According to r²SCAN+D3(BJ), a neutral Sc-on-Mg antisite in MgScTiS4 (space group Imma) (28-atom cell) has a DOS within ~0.4 eV of EF of 0.262 states/eV per atom, a spin polarization near the Fermi level of 85.28 %, a total spin magnetic moment of the cell of 4.996 Bohr magnetons and a highest spin magnetic moment among all atomic sites of 1.016 Bohr magnetons. According to r²SCAN, triclinic CaCO3(001) surface (space group P-1) (12.5 Å film) has an electron affinity (EA) of 0.99 eV. According to SCAN, monoclinic ordered Mg0.5Cd0.5TiN2 (space group Pc) has a computed band gap of 2.64 eV. According to rVV10, a 2D slab of rhombohedral AlPSe3 (space group R3) (2 layers) (remark: doubtful) has an electron affinity (EA) of 4.38 eV. At the r²SCAN level, a (100) surface slab of Y2Zn2Al (about 10 Å thick (on the ordered crystal's own axes)) shows an electron work function of 3.01 eV. According to r²SCAN-L, tetragonal Mg3PtAu2 (space group P4/mmm) (remark: doubtful: it includes the strain energy of another functional's geometry) has a formation energy of -0.65 eV/atom. At the GGA-PBEsol level, neutral Ca on the Ir site in hexagonal Ca2TiIr3 (space group P63/mmc) (36-atom cell, from the pure elements) shows a defect formation enthalpy ΔHf of 2.47 eV. According to DD-RSH-CAM+SOC, wurtz-stannite Cu2HgSiS4 has a computed largest energy gap near the Fermi level of 2.100 eV and a computed E_LUMO − E_HOMO of 2.100 eV.